Q: What does rev-vdW-DF2 with HSE06 band edges give for the silver interstitial (Ag_i) in ordered Ga0.25Al0.75P (P-43m) (ordered compound, μi set to the pure elements) (remark: a lower state may be missing; not checked against measurements)?
A: The formation energy with the Fermi level at midgap is 2.11 eV and the thermodynamically stable charge state at EF = E_VBM + Eg/2 is 1 e.